Computed values

[HSE06] Sc2O2ClBr, substitutional Se impurity at the Br site in a sheet, 1 in every 4 substituted: substitution energy E_sub = 2.42 eV